DFT results

MoRh (Cmmm) was studied in PET-MAD-S 1.6 (machine-learned potential), where its cell volume per atom equals 14.7 Å3/atom.
Within MVS, CsHgTlCl6 (P312) (+2% uniaxial strain along [11-20]) is found to have an electron effective mass m* of 1.11 m_e.
Within DFT (r2SCAN), ordered Mg0.2Cd0.8S0.8Te0.2 (R3m) (+2.4% uniaxial strain along [0001]) is found to have a calculated minimum direct band gap of 0.289 eV.
Within DFT-PBEsol, Co4Pt (I4/m) (spins 120° spiral) is found to have a calculated band gap Eg of 0.00 eV.
Cs2Rb2KCuSb2 (R-3m) (-1% biaxial strain in the (10-10) plane) was studied in DFT-PBEsol, where its cell volume per atom equals 39.1 Å3/atom.
TaRhCoCu (F-43m) was studied in MACE-MPA-0 (machine-learned potential), where its minimum optical phonon frequency ω_min at the Γ point (imaginary modes negative) equals 154.3 cm⁻¹.
Within N12, MgTiRh4Zn2 (P4/mmm) (P4/mmm order with 100% unlike pairs) is found to have a calculated band gap Eg of 0.00 eV.
In2B4AsPSb4 (Cm) was studied in PET-OMAD-S (machine-learned potential), where its incompressibility equals 54 GPa.
Within GAM, Ti2GaC (R3m) (+2% uniaxial strain along [1-100]) is found to have a density of electronic states g(E) within roughly 0.2 eV on either side of the Fermi level of 0.320 states/eV per atom and an average vF of 4.514 10⁵ m/s.
Lu2Ge2Te7 (C2/m) was studied in DFT-PBEsol, where its density of electronic states g(E) within roughly 0.4 eV on either side of the Fermi level equals 0.389 states/eV per atom.
La3Cd4 (Immm) (on the lattice of La3Ga4) was studied in hybrid DFT (HSE06), where its calculated band gap Eg equals 0.00 eV.
Within DFT (r2SCAN), ordered CdGeSb1.5P0.5 (C2) is found to have a heat of formation of -0.03 eV per atom.
Within DFT-PBEsol, Sr2BiAsO2Te3 (Cm) is found to have a heat of formation of -1.37 eV per atom.
MgZr3Ir2NiGa2 (Amm2) was studied in DFT (r2SCAN), where its lattice parameter along the a axis equals 3.420 Å, its lattice parameter b equals 12.53 Å, its c-axis lattice parameter equals 7.192 Å, its mass per unit volume equals 9.487 g/cm³ and its average nearest-neighbour interatomic distance equals 2.614 Å.
Within optB88-vdW, SrCuZnGe2 (I-4m2) is found to have a cell volume per atom of 19.7 Å3/atom.
AgNiF4 (P2_1/c) (spins parallel) was studied in DFT-PBEsol, where its lattice parameter along the a axis equals 5.617 Å, its lattice parameter b equals 4.882 Å, its c-axis lattice parameter equals 5.307 Å, its mass per unit volume equals 5.646 g/cm³ and its average nearest-neighbour interatomic distance equals 1.953 Å.